Simulation summary

According to PBEsol, CdTlPSe (R3m) has a minimum optical phonon frequency ω_min at the Γ point (imaginary modes negative) of 33.79 cm-1.